amorphous InGaZnO4 of low density (4.75 g/cm³), O atom (bonded to 1 In and 2 Zn at 1.86 to 2.12 Å), defect-free, quenched sample 1; LAK on r2SCAN geometries (remark: such values missed their lab check; a learned potential made the glass); quadrupole coupling C_Q of ¹⁷O: 5.49 MHz
amorphous In-Ga-Zn-O (In:Ga:Zn = 3:1:2), O atom (bonded to 1 In and 2 Zn at 1.93 to 2.05 Å), quenched, defect-free, sample ID 6; HSE06 on r2SCAN geometries (remark: such values missed their lab check; a learned potential made the glass); quadrupole coupling C_Q of ¹⁷O: 3.12 MHz
amorphous In-Ga-Zn-O (In:Ga:Zn = 1:3:2), O atom (bonded to 1 In and 2 Ga; 3.41 Å from the defect) at an O vacancy (charge 0; the missing O was bonded to 2 In, 1 Ga and 1 Zn; nearest metals In at 1.4 Å, Ga at 1.6 Å, In at 2.5 Å, Zn at 2.6 Å and Ga at 3.7 Å); r2SCAN (remark: such values missed their lab check; a learned potential made the glass); quadrupole coupling C_Q of ¹⁷O: 5.10 MHz; field-gradient asymmetry η: 0.69
amorphous In-Ga-Zn oxide (In:Ga:Zn = 3:2:1), O atom (bonded to 2 In and 1 Ga; 3.38 Å from the defect) at an O vacancy (charge 0; the missing O was bonded to 2 In and 1 Ga; nearest metals In at 1.7 Å, In at 1.8 Å, Ga at 2.4 Å, In at 3.0 Å and Ga at 3.4 Å); LAK on r2SCAN geometries (remark: such values missed their lab check; a learned potential made the glass); quadrupole coupling C_Q of ¹⁷O: 2.78 MHz
Ga-Zn-O in the amorphous phase (Ga:Zn at. ratio 1:2), O atom (bonded to 3 Ga and 1 Zn; 2.56 Å from the defect) at an O vacancy holding two H (charge +2; as one H on metal and a hydroxyl; the missing O was bonded to 2 Ga and 1 Zn; nearest metals Ga at 1.8 Å, Ga at 1.9 Å, Zn at 2.3 Å, Zn at 2.7 Å and Zn at 3.6 Å); LAK on r2SCAN geometries (remark: such values missed their lab check; a learned potential made the glass); quadrupole coupling C_Q of ¹⁷O: -2.57 MHz
amorphous In-Ga oxide (In:Ga = 3:1), O atom (bonded to 3 In and 1 Ga; 2.80 Å from the defect) at interstitial H (charge -1; as H on metal; nearest metals Ga at 1.5 Å, In at 2.3 Å, In at 2.5 Å, In at 3.3 Å and Ga at 3.4 Å); LAK on r2SCAN geometries (remark: such values missed their lab check; a learned potential made the glass; usually not the lowest form at this charge; includes a lasting rearrangement of the glass; the sign means little, as η is near 1); quadrupole coupling C_Q of ¹⁷O: 2.44 MHz
amorphous In-Ga-Zn-O (In:Ga:Zn = 2:1:1), O atom (bonded to 2 In and 1 Ga; to 3 In and 1 Ga without the defect; 2.69 Å from the defect) at an O vacancy (charge +2; the missing O was bonded to 2 In and 2 Ga; nearest metals In at 2.2 Å, In at 2.5 Å, Ga at 2.5 Å, Ga at 2.6 Å and In at 3.0 Å); LAK on r2SCAN geometries (remark: such values missed their lab check; a learned potential made the glass; includes a lasting rearrangement of the glass); quadrupole coupling C_Q of ¹⁷O: 3.18 MHz
In₂O₃ with an amorphous structure, O atom (bonded to 4 In; 2.94 Å from the defect) at interstitial H (charge -1; as H on metal; nearest metals In at 1.9 Å, In at 1.9 Å, In at 2.7 Å, In at 2.7 Å and In at 3.4 Å); LAK on r2SCAN geometries (remark: such values missed their lab check; a learned potential made the glass; usually not the lowest form at this charge; includes a lasting rearrangement of the glass; the sign means little, as η is near 1); quadrupole coupling C_Q of ¹⁷O: -1.53 MHz
In-Zn-O in the amorphous phase (In:Zn at. ratio 1:5), O atom (neighbours Zn at 1.97 Å (which has 4 O), Zn at 1.98 Å (4 O), Zn at 2.00 Å (3 O), In at 2.14 Å (5 O); 3.66 Å from the defect) at an O vacancy (charge 0; the missing O was bonded to 1 In and 3 Zn; nearest metals Zn at 1.6 Å, Zn at 1.7 Å, In at 2.2 Å, Zn at 2.6 Å and Zn at 3.1 Å); HSE06 on r2SCAN geometries (remark: such values missed their lab check; a learned potential made the glass); quadrupole coupling C_Q of ¹⁷O: -3.21 MHz; field-gradient asymmetry η: 0.55
amorphous In-Ga-Zn-O (In:Ga:Zn = 5:1:6), O atom (bonded to 2 In and 1 Zn; 2.70 Å from the defect) at an O vacancy holding one H (charge +1; as H on metal; the missing O was bonded to 1 In, 1 Ga and 1 Zn; nearest metals Ga at 1.8 Å, Zn at 2.0 Å, In at 2.5 Å, Zn at 3.3 Å and In at 3.8 Å); r2SCAN (remark: such values missed their lab check; a learned potential made the glass); quadrupole coupling C_Q of ¹⁷O: 5.46 MHz; field-gradient asymmetry η: 0.28
amorphous In-Ga-Zn oxide (In:Ga:Zn = 10:1:1), O atom (bonded to 3 In and 1 Zn; 3.99 Å from the defect) at an O vacancy holding two H (charge +2; as one H on metal and a hydroxyl; the missing O was bonded to 3 In and 1 Zn; nearest metals In at 1.9 Å, In at 2.3 Å, Zn at 2.6 Å, In at 2.8 Å and In at 3.4 Å); HSE06 on r2SCAN geometries (remark: such values missed their lab check; a learned potential made the glass); quadrupole coupling C_Q of ¹⁷O: -1.22 MHz
amorphous In-Ga-Zn-O (In:Ga:Zn = 1:1:2), O atom (bonded to 1 In and 3 Zn; 3.90 Å from the defect) at an O vacancy holding two H (charge +2; as one H on metal and a hydroxyl; the missing O was bonded to 1 In, 1 Ga and 2 Zn; nearest metals In at 2.0 Å, Zn at 2.2 Å, Zn at 2.4 Å, Ga at 2.6 Å and Zn at 3.5 Å); r2SCAN (remark: such values missed their lab check; a learned potential made the glass; includes a lasting rearrangement of the glass); quadrupole coupling C_Q of ¹⁷O: -0.88 MHz; field-gradient asymmetry η: 0.61
In-Zn-O in the amorphous phase (In:Zn at. ratio 5:1), O atom (bonded to 2 In and 1 Zn at 1.95 to 2.13 Å), quenched, defect-free, sample ID 2; HSE06 on r2SCAN geometries (remark: such values missed their lab check; a learned potential made the glass); quadrupole coupling C_Q of ¹⁷O: -3.99 MHz
In-Ga-O in the amorphous phase (In:Ga at. ratio 1:1), O atom (bonded to 2 In and 1 Ga; 3.09 Å from the defect) at an O vacancy (charge +2; the missing O was bonded to 2 In and 1 Ga; nearest metals In at 2.2 Å, In at 2.4 Å, Ga at 2.8 Å, Ga at 3.1 Å and Ga at 3.4 Å); HSE06 on r2SCAN geometries (remark: such values missed their lab check; a learned potential made the glass; includes a lasting rearrangement of the glass); quadrupole coupling C_Q of ¹⁷O: 5.59 MHz
amorphous In-Ga-Zn-O (In:Ga:Zn = 1:4:1), O atom (bonded to 1 In and 3 Ga; to 1 In and 2 Ga without the defect; 2.91 Å from the defect) at an O vacancy holding two H (charge 0; as two H on metals; the missing O was bonded to 3 Ga; nearest metals Ga at 1.8 Å, Ga at 2.0 Å, Ga at 2.4 Å, Ga at 2.8 Å and Zn at 3.2 Å); HSE06 on r2SCAN geometries (remark: such values missed their lab check; a learned potential made the glass); quadrupole coupling C_Q of ¹⁷O: 5.17 MHz